Computed values

Task: estimate the r²SCAN result for rhombohedral Ba₈PdAu₄ (R-3m).
Answer: N(E_F) 0.68 per eV per atom

Task: estimate the r²SCAN+rVV10 shifted to the HSE06 gap result for monoclinic KNi(N₂HS₂)(CN)₂ (P2₁/c).
Answer: refractive index at 589 nm in a direction 22° from the a axis 1.67, refractive index for 589 nm light polarised parallel to the b-axis 2.21 and refractive index at 589 nm at 27° to the c axis 2.52